Calculated properties

Task: estimate the r2SCAN result for a neutral As vacancy (site 1 of 5) in Ga8P3As5 (R3m) (48-atom cell) (remark: doubtful).
Answer: cell spin magnetic moment 1 μ_B and largest atomic spin magnetic moment 0.118 μ_B

Q: What does r2SCAN+D3(BJ) give for La2GeBr2 (C2/m)?
A: The compression modulus is 26 GPa.

Task: estimate the PBEsol result for a (110) slab of TiV2Mo (about 9 Å thick).
Answer: unit-cell parameter a 4.317 angstrom, b 6.106 angstrom, mean nearest-neighbour distance 2.524 angstrom and vertical distance between the top and bottom atoms 6.606 angstrom

Task: estimate the r2SCAN result for the (110) surface of Hf2Pt2AlSb (I-42d) (4.4 Å film).
Answer: electron work function 4.15 eV

Task: estimate the SG4 result for a neutral tin vacancy (site 2 of 4) in ordered SnS1.25Te0.75 (Pm) (24-atom cell).
Answer: electronic density of states near the Fermi level (within about 0.4 eV) 0.216 states/eV per atom

Task: estimate the r2SCAN result for a neutral nickel vacancy (13-fold site) in Ni7Cu2 (P-62m) (27-atom cell).
Answer: average outward breathing displacement of the defect's nearest neighbours -0.009 angstrom and largest displacement of a host atom 0.072 angstrom

Q: What does HSE12s give for the (10-10) surface plane of ZrV2 (P63/mmc) (4.5 Å film)?
A: The calculated bandgap is 0.00 eV.
Experimentally, bulk ZrV2 (Fd-3m) has a band gap of 0 eV (a metal, no gap).

Q: What does r2SCAN give for a neutral Ba vacancy in Ba2Mg3AlGe4 (P-4m2) (30-atom cell)?
A: The average outward breathing displacement of the defect's nearest neighbours is -0.053 angstrom and the largest displacement of a host atom is 0.650 angstrom.